First-principles data

When an O atom (of a hydroxyl; neighbours Zn at 1.93 Å (which has 4 O), In at 2.13 Å (6 O), Zn at 2.17 Å (5 O); H at 0.979 Å; 0.98 Å from the defect) at interstitial H (charge +1; as a hydroxyl; nearest metals Zn at 2.2 Å, Zn at 2.4 Å, In at 2.5 Å, Ga at 2.7 Å and Ga at 2.8 Å) in glassy InGaZnO4 is calculated with r2SCAN with a full core hole (remark: such values missed their lab check; a learned potential made the glass), the shift of the onset of the O K-edge absorption (relative to the same atom without the defect) is 1.49 eV and the shift of the centroid of the O K-edge absorption (relative to the same atom without the defect) is 0.80 eV.